First-principles data

Q: What does r2SCAN-D4//ωB97X-D3(BJ) give for the gas-phase dissociative electron attachment e⁻ + IrMe(CO)3 → Ir(CO)3 + CH3⁻ (remark: not checked against measurements)?
A: The thermochemical threshold energy at 0 K is 2.69 eV.

Q: What does PBE0-D3(BJ)//ωB97X-D3(BJ) give for the gas-phase ion-pair formation e⁻ + HfBr(NMe2)2 → HfBr(NMe2)⁺ + NMe2⁻ + e⁻ (remark: not checked against measurements)?
A: The thermochemical threshold energy at 0 K is 9.90 eV.

Task: estimate the ωB97M-V//ωB97X-D3(BJ) result for the gas-phase ion-pair formation e⁻ + GeMe2(SiH3) → GeMe2⁺ + SiH3⁻ + e⁻ (remark: not checked against measurements).
Answer: thermochemical threshold energy at 0 K 8.26 eV

Task: estimate the B2GP-PLYP-D3(BJ)//ωB97X-D3(BJ) result for the gas-phase ion-pair formation e⁻ + WCl5(NCO) → WCl4(NCO)⁺ + Cl⁻ + e⁻ (remark: not checked against measurements).
Answer: thermochemical threshold energy at 0 K 7.03 eV

Task: estimate the r2SCAN-D4//ωB97X-D3(BJ) result for the gas-phase dissociative electron attachment e⁻ + WO(NMe2)2 → WO(NMe2) + NMe2⁻ (remark: not checked against measurements).
Answer: thermochemical threshold energy at 0 K 3.58 eV

Q: What does B2GP-PLYP-D3(BJ)//ωB97X-D3(BJ) give for the gas-phase dissociative electron attachment e⁻ + Zr(MeCp)(OMe) → Zr(MeCp)⁻ + OCH3 (remark: not checked against measurements)?
A: The thermochemical threshold energy at 0 K is 4.73 eV.

Task: estimate the CCSD(T)//ωB97X-D3(BJ) result for TeO2⁻ formation by electron attachment to gas-phase TeO2Br with loss of a neutral bromine atom (remark: not checked against measurements).
Answer: thermochemical threshold energy at 0 K -1.56 eV

Q: What does ωB97M-V//ωB97X-D3(BJ) give for the gas-phase dissociative ionization e⁻ + WOCl4(NCMe) → WCl4(NCMe)⁺ + O + 2 e⁻ (NCMe: acetonitrile) (remark: not checked against measurements)?
A: The thermochemical threshold energy at 0 K is 13.00 eV.

Task: estimate the PBE0-D3(BJ)//ωB97X-D3(BJ) result for the gas-phase dissociative ionization e⁻ + Ta(NtBu)H2 → TaH2 + NtBu⁺ (rearranged) + 2 e⁻ (remark: not checked against measurements; a ground state's spin is unsure).
Answer: thermochemical threshold energy at 0 K 12.16 eV

Task: estimate the ωB97M-V//ωB97X-D3(BJ) result for the gas-phase ion-pair formation e⁻ + GeMeF3 → GeF3⁻ + CH3⁺ + e⁻ (remark: not checked against measurements).
Answer: thermochemical threshold energy at 0 K 9.58 eV

Q: What does ωB97M-V//ωB97X-D3(BJ) give for the gas-phase ion-pair formation e⁻ + Hf(EtCp)(NMe2)2 → Hf(EtCp)(NMe2)⁺ (rearranged) + NMe2⁻ + e⁻ (remark: not checked against measurements)?
A: The thermochemical threshold energy at 0 K is 8.64 eV.

Task: estimate the r2SCAN-D4//ωB97X-D3(BJ) result for the gas-phase dissociative ionization e⁻ + Cu(OiPr) → Cu⁺ + OiPr + 2 e⁻ (remark: not checked against measurements).
Answer: thermochemical threshold energy at 0 K 10.92 eV